With harmonic transition-state theory on RPBE//rev-vdW-DF2, we obtain for CH$_{3}$C(C)CH(ads) → CH$_{3}$CCH(ads) + C(ads) on mixed-terminated (Al/Sc) Al$_{3}$Sc(111) (remark: an adsorbed atom has sunk below the surface) a 300 °C reverse rate constant per site at unit coverages, log10(k/s⁻¹) of -0.7. Calculations on the gas-phase reaction e + SiH$_{2}$Br → SiH$_{2}$ + Br⁺ + 2e with CCSD(T)//ωB97X-D3(BJ) (remark: not checked against measurements) yield a thermodynamic threshold energy at 0 K of 14.61 eV. With rev-vdW-DF2//r2SCAN+rVV10, we obtain for the reaction [C4H11N]* + MoO2Cl2 → [C4H11N]·MoO2Cl2 at a full inhibitor layer of butylamine (bound by BuNH2 → C4H11N*; 1.7 per nm²) on amorphous Si3N4 with 4.3 NH2 and 4.3 NH per nm² (1.16 nm² cell) (remark: not checked against measurements; its edge-sharing tetrahedra may be unusually reactive; one patch of a glass that a learned potential made; the slab has a lower form) an E(adsorbed products) − E(separated reactants) of -1.34 eV and a ΔE$_{rxn}$ (separated reactants → separated products) of -0.29 eV. Calculations on a suspended (110)-oriented film, 1.41 nm in thickness, of cubic Nb [Im$\bar{3}$m] (6 ML, T = 300 K, I ∥ [001]) with RPBE on rescaled r2SCAN geometries (remark: not checked against measurements) yield a ballistic-limit G/W of 29.5 G₀/nm, an area-normalized ballistic conductance of 1.61 ×10¹⁵ S/m², a ballistic conductance per unit area relative to bulk of 0.851 and a conductivity normalised by its bulk value at the same constant τ of 0.776. With PBEsol at r2SCAN's lattice, we obtain for Al on Ga's site next to N on O's site in InGaZnO4 [P2/m] (Ga and Zn ordered in rows, charge +2, C1 but nearly Cs symmetry, local vibrational mode: the 2nd highest of 4 found about its light atoms) (remark: its lab check passed, but had no case like this; the defect has a further local mode, which wasn't calculated) a mode frequency (harmonic) of 769 cm⁻¹. With PBE0-D3(BJ), we obtain for the gas-phase reaction RuCpEt(CO)2 + NH3 → RuCp(NH2)(CO)2 + C2H6 (remark: not checked against measurements; the barrier from the reactants' complex may be much higher) a one-step enthalpic barrier at 298 K, measured from the isolated reactants of 228.2 kJ mol⁻¹ and a ΔS$_{act}$ at 298 K, 1 bar (one step, reactants at infinite separation) of -142 J/(mol K). Calculations on Cl on As's site in zinc-blende GaAs [F-43m] (charge +2, no free-carrier scattering, 1e20 defects/cm³) with PBEsol (partly with r2SCAN force constants) + T-matrix and Boltzmann transport (remark: the same calculation in r2SCAN missed its lab check on dopants that give free carriers; the defect's scattering is probably a little low) yield a LTC at 300 K with the defect modelled solely by changes in interatomic force constants of 18.4 W/(m K). With r2SCAN+rVV10, we obtain for tricarbonyl(2,3-dimethylbutadiene)ruthenium adsorbed on a full inhibitor layer of acetic acid (bound by AcOH + OH* → C2H3O2* + H2O; 3.4 per nm²), less one molecule per cell, on amorphous SiO2 with 4.1 OH per nm² (1.45 nm² cell) (remark: one patch of a glass that a learned potential made; the slab has a lower form) a minimum O(molecule)–H(surface) distance of 2.44 Å, a z-position of the precursor Ru relative to the top heavy atom of the undisturbed layer of 0.7 Å and a total Bader charge of the adsorbed molecule of 0.01 e. With DD-RSH-CAM, we obtain for a substitutional Ru impurity at the B site in h-BN a lowest stable defect charge state of -3 e. Calculations on the reaction Co(iPr-amd)2* + H* → Co(iPr-amd)* + HiPr-amd* on Al/Co-terminated CoAl(110) (HiPr-amd: N,N'-diisopropylacetamidine, iPr-amd: N,N'-diisopropylacetamidinate) with harmonic transition-state theory on r2SCAN+rVV10//rev-vdW-DF2 (remark: the same calculation in rev-vdW-DF2 missed its lab check on barriers; the energy of spin polarization is rev-vdW-DF2's; the program warned about an electronic state; may be too high, as its change with spin is borrowed; the slab's lower magnetic state isn't used) yield a log10 of the forward rate constant in s⁻¹ at 200 °C, per site at unit coverages of -10.7, a log10 of the forward rate constant in s⁻¹ at 300 °C, per site at unit coverages of -6.9, a log10 of the forward rate constant in s⁻¹ at 400 °C, per site at unit coverages of -4.2 and a 300 °C reverse rate constant per site at unit coverages, log10(k/s⁻¹) of -11.4. Calculations on the reaction Rh(C2H4)2(Cp)* + H* → Rh(C2H4)2* + CpH* on Rh(111) with harmonic transition-state theory on optB88-vdW//rev-vdW-DF2 (remark: the same calculation in rev-vdW-DF2 missed its lab check on barriers; only an estimate, as no saddle converged) yield a log10 of the forward rate constant in s⁻¹ at 200 °C, per site at unit coverages of 4.3, a log10 of the forward rate constant in s⁻¹ at 300 °C, per site at unit coverages of 5.8, a log10 of the forward rate constant in s⁻¹ at 400 °C, per site at unit coverages of 6.9 and a 300 °C reverse rate constant per site at unit coverages, log10(k/s⁻¹) of -5.1. With r2SCAN+rVV10//rev-vdW-DF2, we obtain for Hdmap adsorbed on Ni/Si-terminated NiSi(010) (axes b < a < c) (Hdmap: 1-dimethylamino-2-propanol) (remark: the same calculation in rev-vdW-DF2 missed its lab check on binding energies) a harmonic-oscillator adsorption free energy at 10 Pa, 200 °C of -0.22 eV, a harmonic-oscillator adsorption free energy at 10 Pa, 300 °C of 0.08 eV and a harmonic-oscillator adsorption free energy at 10 Pa, 400 °C of 0.37 eV. With PW6B95-D3(BJ)//ωB97X-D3(BJ), we obtain for the reactant complex of the gas-phase reaction Ti(N(CH3)2)4 + Si(OH)(NH2)3 → Ti(OSi(NH2)3)(N(CH3)2)3 + HN(CH3)2 (singlet; second reactant: a molecular model of a silanol on nitride; surface modeled: silicon nitride) (remark: not checked against measurements) a ΔH(298 K) relative to separated reactants of -34.8 kJ mol⁻¹. With PBE0-D3(BJ) on r2SCAN+rVV10 geometries, we obtain for the reaction Al-O + CH3OH → Al-OCH3 + H-O of one molecule with one Al-O bond in amorphous-phase Al$_{2}$O$_{3}$ (local geometry of one bond selected for a low transition state: length 1.73 Å, Al–O–Al angles involving it 127° and 134°, 4 O nearest neighbours at the attacked Al, 3 Al at the leaving O) (remark: a learned potential made the glass; the attacked bond doesn't fully break) a theoretical supercell bandgap at the Γ point in the transition state of 6.35 eV and a theoretical E$_{g}$ (supercell, Γ, product state) of 6.08 eV. With ωB97M-V/SMD//B3LYP-D4, we obtain for the aqueous cleavage of the In-N bond of In(OH)2(H2O)-NHIn(OH)2(H2O) (a cluster model of InN) by H2O2 (keeping its O-O bond) (3 extra explicit H2O, [etchant] = 1 M, incoming ligand coordinates to the metal first) (remark: this method missed its lab check; includes the metal's uptake of water; the metal may hold too few waters; forms with a further bridge, which can be much lower, were left out) a relative Gibbs energy of the pre-reactive complex (25 °C, separated reactants as zero) of -31.7 kJ mol⁻¹, an activation free energy ΔG‡ from the isolated reactants to TS1 at 25 °C (H transfer with formation of the In-O bond) of 0.7 kJ mol⁻¹, an intermediate free energy referenced to the free reactants (bond not yet broken, entering group other than water bonded to the metal, 25 °C) of -28.2 kJ mol⁻¹, a relative free energy of TS2 at 25 °C (In-N cleavage, separated reactants taken as zero) of 35.9 kJ mol⁻¹ and a G$_{rel}$ of the product complex (25 °C, reference: infinitely separated reactants) of -20.0 kJ mol⁻¹. Calculations on the gas-phase DI channel e⁻ + WH$_{2}$Cl → 2e⁻ + WHCl⁺ + H with CCSD(T)//ωB97X-D3(BJ) (remark: not checked against measurements) yield a thermodynamic threshold energy at 0 K of 11.11 eV. With r2SCAN+rVV10, we obtain for polar orthorhombic HfO$_{2}$ with Te substituting for 12.5% of the cations (at zero stress, single quasirandom Hf$_{28}$Te$_{4}$O$_{64}$ supercell without domain walls, tensor axes: 1 long axis, 3 along P (P = 0 in fluorite)) (remark: not checked against measurements) a piezoelectric charge constant d31 of -3.5 pm/V, a piezoelectric charge constant d32 of -1.2 pm/V, a piezoelectric charge constant d15 of -4.3 pm/V and a piezoelectric charge constant d24 of 6.4 pm/V. With r2SCAN on r2SCAN+rVV10 geometries, we obtain for the reaction Si-H + HF → Si-F + H2 of one molecule with one Si-H bond in a-SiCN:H (39 at.% H, Si$_{36}$N$_{22}$C$_{28}$H$_{54}$) (for a single site chosen for its low-energy transition state, bond length 1.5 Å, the Si under attack bound to 1 H, 2 N and 1 C and the departing H to 1 Si) (remark: barely checked against measurements; the glass is a bond-switching model; probably about 0.2 eV too low, to judge by coupled cluster on molecules; the highest of 2 saddles) an E(TS) − E(free molecule) − E(empty glass) of 0.78 eV and an E$_{TS}$ − E(lowest state of the molecule beside the bond) of 1.04 eV. With ωB97M-V//ωB97X-D3(BJ), we obtain for gaseous HfF4(NCMe) (name: (acetonitrile)tetrafluorohafnium) an E(cation, rearranged minimum) − E(cation, neutral geometry) of -2.22 eV. Calculations on CHCHCC adsorbed on Cu(111) with RPBE//rev-vdW-DF2 (remark: the same calculation in rev-vdW-DF2 missed its lab check) yield a ΔE$_{f}$ [CH$_{4}$(g)/H$_{2}$(g) reference] of 8.11 eV. With transition-state theory on r2SCAN+rVV10, we obtain for MoCl5 adsorbed on a full inhibitor layer of butyltrihydroxysilane (bound by Si(nBu)(OH)3 → SiC4H11O3* + ½ H2; 5.6 per nm²), less one molecule per cell, on clean TiN(100) (surface cell area 1.78 nm²) (remark: not checked against measurements; the adsorbed precursor is ionized, so this holds only at about one per cell; with estimated vibrations) an Arrhenius activation energy for molecular desorption (400 °C) of 1.43 eV, a log10(ν$_{des}$ / s⁻¹) for desorption of the intact molecule at 400 °C of 16.8, a log10 of the molecular desorption rate constant in s⁻¹ at 250 °C of 3.1, a log10 of the molecular desorption rate constant in s⁻¹ at 400 °C of 6.2 and a log10 of the molecular desorption rate constant in s⁻¹ at 550 °C of 8.1. With RPBE//rev-vdW-DF2, we obtain for cyclo[CCHCHCHCH] on the Si termination of tetragonal MoSi$_{2}$(112) (remark: the same calculation in rev-vdW-DF2 missed its lab check) a ΔE$_{f}$ [CH$_{4}$(g)/H$_{2}$(g) reference] of 6.90 eV. With HSE06-D3(BJ)//r2SCAN+rVV10, we obtain for the reaction Hf(dmae)* + Cl* + Hdmae(g) → Hf(dmae)2* + HCl(g) (dmae = 2-dimethylaminoethoxide) at a top Hf atom (originally bonded to 4 O and 3 Cl) on chlorinated m-HfO$_{2}$($\bar{1}$11), Cl areal density 9.2 × 10¹⁴ cm⁻² (1.31 nm² supercell) (remark: not checked against measurements; includes the strain of a crowded layer; may include a rearrangement of the surface) a reaction energy of ligand uptake of -0.34 eV. Calculations on the formation of 2 N* from surface-bound N$_{2}$ on the (111) facet of Ir with NH already adsorbed at an areal density of 7.8 nm⁻² (supercell area of 1.03 nm²) with RPBE//rev-vdW-DF2 (remark: not checked against measurements; the layer rearranges into a higher form than its reference, and a lower one may exist) yield a surface reaction energy ΔE, each adsorbate in its own cell of 1.99 eV.